Task: estimate the r2SCAN result for In(Cu) (site 1 of 2) in orthorhombic Sr2Cu3O5 (space group Cmmm, orthorhombic) (on 1 of 12 sublattice sites).
Answer: density of states within about 0.4 eV of the Fermi level 0.203 states/eV per atom

Task: estimate the HSE06 result for Sc4IrNi2 (space group R-3m).
Answer: density of states within about 0.4 eV of the Fermi level 0.425 states/eV per atom

Task: estimate the r2SCAN+rVV10 result for P substituting for Te (3-fold site) in Sn2Te3 (space group R-3m) (1 in 21) (remark: doubtful).
Answer: density of states within about 0.4 eV of the Fermi level 0.401 states/eV per atom

Q: What does TM give for neutral Ti(Zn) in tetragonal Ti2ZnAl (space group P4/mmm, tetragonal) (supercell of 32 atoms)?
A: The density of states within about 0.4 eV of the Fermi level is 0.976 states/eV per atom.